DFT results

Ir(chd)(ads) → Ir(cyclo[CH2CHCHCHCHCH])(ads) + H(ads) on Ir(211) (chd: 1,3-cyclohexadiene) was studied in rev-vdW-DF2 (remark: the barrier may be far too high, as the path may not begin at the reactant's lowest pose), where its ν_imag of the transition state (magnitude, slab frozen) equals 469 cm-1, its net atomic Bader charges summed over the adsorbate in the transition state equals 0.02 e and its ZPE(TS) − ZPE(reactant state) equals -0.12 eV.